First-principles data

Task: estimate the rev-vdW-DF2//r²SCAN+rVV10 result for the reaction C4H7O2* + H2O → nPrCOOH + OH* at a full inhibitor layer of butanoic acid (bound by nPrCOOH → C4H7O2* + ½ H2; 6.3 per nm²) on bare Ru(0001) slab (1.57 nm² cell) (remark: r2SCAN+rVV10 missed its lab check on layers' densities and losses; the saddle may be that of another motion).
Answer: TS energy relative to separated reactants 0.34 eV

Task: estimate the ωB97M-V//r²SCAN+rVV10 result for the reaction N-H* + Hf(OtBu)4 → N-Hf(OtBu)3* + tBuOH (Hf(OtBu)4 = tetrakis(tert-butoxo)hafnium) on a-Si2N2O with NH2, OH and NH surface densities of 1.7, 3.4 and 3.4 nm⁻² (1.18 nm² cell) (remark: r2SCAN+rVV10 missed its lab check on barriers; crowded by its periodic images; its edge-sharing tetrahedra may be unusually reactive; one patch of a glass that a learned potential made; the slab has a lower form).
Answer: TS energy relative to separated reactants -0.71 eV

Task: estimate the rev-vdW-DF2//r²SCAN+rVV10 result for the reaction Si-H* + RuO4 → Si-(RuO4·H)* on α-cristobalite SiO2(101) slab with 4.9 Si-H terminations per nm² of surface (1.63 nm² cell) (remark: r2SCAN+rVV10 missed its lab check on barriers).
Answer: TS energy relative to separated reactants 0.15 eV

Q: What does optB88-vdW//r²SCAN+rVV10 give for the reaction [C2H5O]* + Ru(tmm)(CO)3 → [C2H5O]Ru(tmm)(CO)2* + CO (Ru(tmm)(CO)3 = tricarbonyl(trimethylenemethane)ruthenium) at a full inhibitor layer of ethanol (bound by EtOH + OH* → C2H5O* + H2O; 4.5 per nm²) on m-ZrO2(-111) hydroxylated with 4.5 bridging OH nm⁻² (1.33 nm² cell) (remark: not checked against measurements; an unconfirmed saddle)?
A: The TS energy relative to separated reactants is 1.56 eV and the activation barrier from the adsorbed state is 2.22 eV.

Task: estimate the r²SCAN+rVV10 result for the reaction HfCp2Cl2 → Hf(C5H5)2Cl* + Cl* (HfCp2Cl2 = dichlorobis(cyclopentadienyl)hafnium) at a full inhibitor layer of butanethiol (bound by BuSH → C4H9S* + ½ H2; 6.1 per nm²), less one molecule per cell, on bare W(110) (1.48 nm² cell) (remark: not checked against measurements; from a constrained structure, not a true saddle; its electronic state is in doubt; the reference layer relaxed to a lower form).
Answer: TS energy relative to separated reactants 1.04 eV and activation barrier from the adsorbed state 1.67 eV

Task: estimate the rev-vdW-DF2//r²SCAN+rVV10 result for the reaction Ru(tmm)(CO)3 → Ru(tmm)(CO)2* + CO (Ru(tmm)(CO)3 = tricarbonyl(trimethylenemethane)ruthenium) at a full inhibitor layer of butylphosphonic acid (bound by BuPO3H2 + OH* → PC4H10O3* + H2O; 3.4 per nm²), less one molecule per cell, on amorphous MoO3 with an OH density of 4.1 nm⁻², as a model of native Mo oxide (1.46 nm² cell) (remark: not checked against measurements; a structure isn't fully relaxed; from a constrained structure, not a true saddle; one patch of a glass that a learned potential made; the reference layer relaxed to a lower form).
Answer: TS energy relative to separated reactants 1.85 eV, activation barrier from the adsorbed state 2.40 eV and transition-state energy difference between the inhibited and uninhibited surfaces (inhibited − uninhibited, each at its best site) 0.99 eV

Q: What does rev-vdW-DF2//r²SCAN+rVV10 give for the reaction [C4H9S]* + Ru(PhEt)(Et-chd) → [C4H9S]Ru(PhEt)* + Et-chd (Ru(PhEt)(Et-chd) = (1-ethyl-1,4-cyclohexadiene)(ethylbenzene)ruthenium) at a full inhibitor layer of butanethiol (bound by BuSH → C4H9S* + ½ H2; 6.1 per nm²) on bare Cu(111) (1.48 nm² cell) (remark: not checked against measurements; from a constrained structure, not a true saddle; its electronic state is in doubt)?
A: The TS energy relative to separated reactants is 7.47 eV and the activation barrier from the adsorbed state is 8.03 eV.

Q: What does rev-vdW-DF2//r²SCAN+rVV10 give for the reaction MoO2Cl2 → MoO2Cl* + Cl* on F-terminated amorphous HfO2 (6.7 F nm⁻²) (1.19 nm² cell) (remark: r2SCAN+rVV10 missed its lab check on barriers; one patch of a glass that a learned potential made; the slab has a lower form)?
A: The TS energy relative to separated reactants is 0.16 eV.

Q: What does optB88-vdW//r²SCAN+rVV10 give for the reaction [C6H6N]* + MoCl5 → Cl* + [C6H6N]MoCl4 at a full inhibitor layer of aniline (bound by aniline → C6H6N* + H*; 3.6 per nm²) on clean CoSi2(111) surface with Si-Co-Si trilayer termination (1.10 nm² cell) (remark: not checked against measurements; an unconfirmed saddle)?
A: The TS energy relative to separated reactants is 0.56 eV.

Task: estimate the r²SCAN+rVV10 result for the reaction MoF6 → MoF4* + F* + F* at a full inhibitor layer of aniline (bound by aniline → C6H6N* + ½ H2; 2.6 per nm²) on bare Mo(110) slab (1.54 nm² cell) (remark: not checked against measurements; the inhibitors move aside, over an unknown barrier).
Answer: TS energy relative to separated reactants -1.29 eV and reaction energy to the adsorbed products, relative to the separated reactants -2.62 eV

Q: What does r²SCAN+rVV10 give for the reaction O-H* + MoO2Cl2 → O-MoO2Cl* + HCl at a full inhibitor layer of butylphosphonic acid (bound by BuPO3H2 → PC4H10O3* + H*; 2.8 per nm²), less one molecule per cell, on (0001) surface of wurtzite CoO bearing 5.7 bridging OH groups per square nanometre, representing cobalt native oxide (1.40 nm² cell) (remark: not checked against measurements)?
A: The TS energy relative to separated reactants is -1.46 eV, the activation barrier from the adsorbed state is 0.75 eV, the transition-state energy difference between the inhibited and uninhibited surfaces (inhibited − uninhibited, each at its best site) is 0.19 eV, the reaction energy to the adsorbed products, relative to the separated reactants is -1.58 eV and the ΔEr for non-interacting reactants going to non-interacting products is -1.16 eV.

Q: What does r²SCAN+rVV10 give for the reaction Hf(NMe2)4 → C8H23HfN4* + H* (by C-H scission; Hf(NMe2)4 = tetrakis(dimethylamido)hafnium) at a full inhibitor layer of acetic acid (bound by AcOH → C2H3O2* + ½ H2; 7.2 per nm²) on bare Pt(111) slab (1.67 nm² cell) (remark: not checked against measurements; an inhibitor lifts off the surface, over an unknown barrier; an unconfirmed saddle; includes a rearrangement of the surface; the inhibitors move aside, over an unknown barrier)?
A: The TS energy relative to separated reactants is 0.24 eV, the activation barrier from the adsorbed state is 0.81 eV and the transition-state energy difference between the inhibited and uninhibited surfaces (inhibited − uninhibited, each at its best site) is 3.76 eV.